Calculated properties

Calculations on Pd8In (110) (I4/mmm) (t_film = 17.6 Å) with hybrid DFT (HSE06) (remark: doubtful: it includes the strain energy of another functional's geometry) yield a specific surface energy of 1.44 J/m².
With DFT (r2SCAN), we obtain for dicesium plutonyl tetrachloride (001) (C2/m) (t_film = 11.8 Å) (remark: doubtful: it includes the strain energy of another functional's geometry) a specific surface energy of -0.03 J/m².
With SevenNet-l3i5 (machine-learned potential), we obtain for the (11-20) surface of PdPtGe (P3m1) (8.1 Å film) a specific surface energy of 0.98 J/m².
With DFT (r2SCAN), we obtain for diniobium trioxide (001) (C2/c) (t_film = 9.2 Å) a specific surface energy of 1.90 J/m².